## cubic yttrium oxide, nearest-neighbor Al(Y)–O(i) pair, charge +1, spin 1/2, on the Y site with 6 O at a mean 2.28 Å, about C1 symmetry, nucleus: Y with 7 O at 2.23 to 2.51 Å, 2.25 Å from the atom with the most spin
hybrid DFT (HSE06) results
remark: this charge is never the stable one; the isotropic part lacks core polarization
A_iso(⁸⁹Y): 6.00 MHz
⁸⁹Y dipolar hyperfine coupling constant T (A∥ = A_iso + 2T): 0.26 MHz